Simulation summary

crystal & symmetry & system & functional & remark & result \\
\hline
beryllium diphosphide (BeP₂) & P2₁/c & (001) surface, film thickness 6.9 Å & HSE06 hybrid DFT & - & avg. NN distance rNN 2.083 Å; distance between the top and bottom atomic planes of the slab 6.032 Å; minimum atomic pair distance r_min 2.044 Å \\
BaMg₂Ga₆ & Immm & - & GGA-PBEsol & without LO-TO splitting & top zone-centre optical mode 308 cm-1 \\
(100) TiRh₂Si surface & I4/mmm & film thickness 3.9 Å & MACE-MPA-0 (machine-learned potential) & - & γ_surf 1.85 J/m² \\
copper(II) molybdate-III & - & Cd substituting for Cu, 1 in every 4 substituted & DFT-LDA & not the ground state & calculated energy separation between the highest filled and lowest empty states 0.550 eV \\
FeCo₃Ni₃ & R3m & - & r2SCAN meta-GGA & - & density of states within about 0.2 eV of the Fermi energy 0.985 states/eV per atom; spin polarization P close to the Fermi level -72.72 %; largest local magnetic moment (spin contribution) 2.874 μ_B \\
CoPt3 & Pmmm & (110) surface, 4.4 Å film & vdW-DF & - & magnetization M 0.75 Bohr magnetons per atom \\
MnFe3Si4 & R3 & - & HISS & - & density of states within about 0.4 eV of the Fermi energy 0.260 states/eV per atom; spin polarization P close to the Fermi level -38.08 %; largest local magnetic moment (spin contribution) 2.958 μ_B \\
InGa₇P₇As & Cm & neutral antisite P on the Ga sublattice (site 3 of 4), 32 atoms/cell & GGA-PBEsol & - & calculated largest eigenvalue gap in the neighborhood of the Fermi level 0.622 eV; calculated energy separation between the highest filled and lowest empty states 0.215 eV \\